First-principles data

K2LiP (space group R3m, No. 160) by PET-MAD-S 1.6 (machine-learned potential) (remark: doubtful: it relaxed to a cell whose proportions differ from the given one's by over 8%; without LO-TO splitting) => highest phonon wavenumber at q = 0 (without LO–TO splitting) 308 cm-1
Hf2NbVN2 (space group Pm, No. 6) by PBEsol (remark: without LO-TO splitting) => highest phonon wavenumber at q = 0 (without LO–TO splitting) 592 cm-1